Computed values

PBEsol+U gives a Cs3VO2S2(100) slab [Imm2] (9.8 Å thin film) (remark: doubtful: it includes the strain energy of another functional's geometry) a surface energy of 0.17 J/m2. GGA-PBEsol predicts that a Mg2Y3Au2AgIn(110) slab [Amm2] (5.8 Å thin film) has a surface energy of 1.27 J/m2. PET-OMAD-S (machine-learned potential) predicts that a BaSe3(001) slab [Cmcm] (11.7 Å thin film) has a surface energy of 0.20 J/m2. GGA-PBEsol gives a BaCuAlSi2(100) slab [I-4m2] (6.5 Å thin film) a surface energy of 0.93 J/m2. HSE gives a Zr2Co2Al(100) slab [P4/mbm] (13.7 Å thin film) (remark: doubtful: it includes the strain energy of another functional's geometry) a surface energy of 2.04 J/m2. MACE-MPA-0 (machine-learned potential) gives the (11-20) surface of Hf2NiCu3Al2 [P3m1] (4.1 Å film) a surface energy of 1.63 J/m2. LDA (VWN) gives a HfTiMoPd(110) slab [P4mm] (9.1 Å thin film) (remark: doubtful: it includes the strain energy of another functional's geometry) a surface energy of 2.33 J/m2. WC gives a SrCu2Se2(11-20) slab [P-3m1] (4.1 Å thin film) (remark: doubtful: it includes the strain energy of another functional's geometry) a surface energy of 0.38 J/m2. PET-OMat-S (machine-learned potential) predicts that the (100) surface of CaPdAuGa2 [P4/nmm] (6.3 Å film) has a surface energy of 0.78 J/m2. HSE gives a MgYPt2Si2(11-20) slab [P-3m1] (8.4 Å thin film) (remark: doubtful: it includes the strain energy of another functional's geometry) a surface energy of 1.50 J/m2. r2SCAN+SOC predicts that a Zr2GaN(11-20) slab [R3m] (8.1 Å thin film) (remark: doubtful: it includes the strain energy of another functional's geometry) has a surface energy of 1.83 J/m2. r²SCAN predicts that a LaRhBN(001) slab [P4/nmm] (7.5 Å thin film) has a surface energy of 1.04 J/m2. LDA predicts that the (0001) surface of CrAl3 [P63/mmc] (6.8 Å film) has a surface energy of 1.20 J/m2. r²SCAN predicts that the (010) surface of Mn6Rh5Pd [Cmmm] (19.1 Å film) has a surface energy of 2.01 J/m2. r2SCAN+D4 gives a hexagonal LaBr3(0001) slab [P63/m] (20.0 Å thin film) a surface energy of 0.40 J/m2. GGA-PBEsol gives a SrPb2Te3(11-20) slab [P-3m1] (11.5 Å thin film) a surface energy of 0.49 J/m2.